First-principles data

formula  space group  case  functional  remark  result
tetragonal TaMoN  P4/nmm  Na-for-Mo substitution, sublattice concentration 1/8  r2SCAN+SOC  -  N(E) within ~0.4 eV of E_F 0.326 states/eV per atom
trigonal Zr3PdAl3Ge2  P31m  -  MS2  -  N(E) within ~0.4 eV of E_F 0.639 states/eV per atom
ZrTi3Zn8  P3m1  neutral Ti vacancy (next to 4 Ti and 12 Zn), 36-atom cell  r2SCAN  -  N(E) within ~0.4 eV of E_F 0.473 states/eV per atom; spin polarization P close to the Fermi level -2.86 %; net spin magnetic moment per cell 13.97 μB; largest on-site spin moment 1.474 μB
tetragonal Au4GaSnSb2  I4/mmm  -  PBEsol  -  N(E) within ~0.4 eV of E_F 0.451 states/eV per atom
orthorhombic HfRhSi  Pnma  -  HSE06  -  N(E) within ~0.4 eV of E_F 0.487 states/eV per atom
monoclinic Sn2Si6C7Ge  Cm  neutral Ge on the Sn site (site 1 of 2), 32-site supercell  PBEsol  -  N(E) within ~0.4 eV of E_F 0.087 states/eV per atom
rhombohedral Zr3NbS8  R-3m  -  r2SCAN+rVV10  -  N(E) within ~0.4 eV of E_F 0.348 states/eV per atom
monoclinic Au4Sn2Sb  P2_1/m  -  r2SCAN+SOC  -  N(E) within ~0.4 eV of E_F 0.402 states/eV per atom
tetragonal YSc2InN  P4/mmm  -  r2SCAN  -  N(E) within ~0.4 eV of E_F 0.476 states/eV per atom
tetragonal MgPt5P  P4/mmm  -  TASK  -  N(E) within ~0.4 eV of E_F 0.360 states/eV per atom
UNi4Sn  F-43m  -  PBEsol  doubtful  N(E) within ~0.4 eV of E_F 1.471 states/eV per atom
hexagonal BaPd3Ga2  P6/mmm  Al-for-Ga substitution, sublattice concentration 1/12  r2SCAN+SOC  -  N(E) within ~0.4 eV of E_F 0.309 states/eV per atom
InBi4Te7  P-3m1  W substituting for Bi (site 1 of 2), 25% W  N12-SX  -  N(E) within ~0.4 eV of E_F 0.236 states/eV per atom
monoclinic ordered Zr0.5Ti0.5Se2  P2/m  -  r2SCAN+rVV10  doubtful: the average over energy may be far from the value at the Fermi level itself, and can even change the other way  N(E) within ~0.4 eV of E_F 0.185 states/eV per atom
rhombohedral Rh4CuAl3  R-3m  neutral Cu monovacancy, 32-site supercell  OFR2  -  N(E) within ~0.4 eV of E_F 0.402 states/eV per atom
rhombohedral Ti4MoC4N  R-3m  -  optB86b-vdW  -  N(E) within ~0.4 eV of E_F 0.346 states/eV per atom
MnCu2Ga  P4/mmm  -  PBEsol  -  N(E) within ~0.4 eV of E_F 0.436 states/eV per atom; largest on-site spin moment 2.856 μB
triclinic ordered InAs0.375Sb0.625  P-1  Te-for-Sb substitution (site 3 of 3), 20% Te doping  HSE06  -  N(E) within ~0.4 eV of E_F 0.402 states/eV per atom
hexagonal TiPdGe  P-62m  -  r2SCAN  -  N(E) within ~0.4 eV of E_F 0.578 states/eV per atom
tetragonal La4Ni6Pt2SiGe7  I-42m  -  HSE06  -  N(E) within ~0.4 eV of E_F 0.438 states/eV per atom; ΔH_mix relative to La2Ni3PtGe4 (P-4m2) and La2Ni3PtSi4 (P-4m2) 1.729 meV per atom
orthorhombic Ba3LaTe4  Cmmm  -  HSEsol  -  N(E) within ~0.4 eV of E_F 0.279 states/eV per atom
monoclinic WTi3O8  C2/m  -  PBEsol  -  N(E) within ~0.4 eV of E_F 0.522 states/eV per atom; largest on-site spin moment 0.000 μB
TiRuRhIn  F-43m  neutral Ti-on-In antisite, 32-atom cell  OFR2  -  N(E) within ~0.4 eV of E_F 0.435 states/eV per atom
Sc2TeSe  R3m  S substituting for Te, 1 in 7  r2SCAN+SOC  -  N(E) within ~0.4 eV of E_F 0.472 states/eV per atom